crystal & space group & system & functional & remark & surface energy per unit area [J/m²] \\
\hline
intermetallic W$_{3}$Mo$_{2}$(100) surface & C2/m & film 6.5 angstroms in thickness & PBE & - & 3.53 \\
intermetallic Nb$_{2}$W$_{5}$(001) surface & C2/m & film 10.5 angstroms in thickness & PBE & doubtful: it includes the strain energy of another functional's geometry & 3.54 \\